Task: estimate the rev-vdW-DF2 result for CH3 adsorbed on the MeCp-precovered Ir(211) surface (1.6 MeCp/nm²) (surface cell area 1.82 nm²) (remark: this method missed its lab check on clean surfaces).
Answer: adsorption energy E_ads (negative = bound) -2.60 eV

Q: What does HSE06-D3//r²SCAN+rVV10 give for GaMe3 adsorbed on hydroxylated monoclinic ZrO2(-111), with 2.3 terminal OH, 2.3 bridging OH and 2.3 H2O per nm² (molecular adsorption, coverage 0.75 nm⁻²) (remark: not checked against measurements; a bond of the surface opens)?
A: The adsorption energy (negative if bound) is -1.15 eV.

Q: What does HSE06-D3//r²SCAN+rVV10 give for SiH3(NiPr2) adsorbed on a bare GaN(10-10) slab (molecular adsorption, coverage 1.01 nm⁻²) (remark: not checked against measurements; at best metastable, as a reacted form is lower in r2SCAN+rVV10)?
A: The adsorption energy (negative if bound) is -1.51 eV.

Task: estimate the r²SCAN+rVV10//rev-vdW-DF2 result for Rh(acac)(cod) adsorbed on Rh(211) precovered with 1.1 acac per nm² (1.78 nm² cell, acac: acetylacetonate, cod: 1,5-cyclooctadiene) (remark: the same calculation in rev-vdW-DF2 missed its lab check on clean surfaces; the slab's lower magnetic state isn't used).
Answer: adsorption energy E_ads (negative = bound) -4.20 eV and coverage-induced change in adsorption energy from the clean surface (positive if weaker) 0.06 eV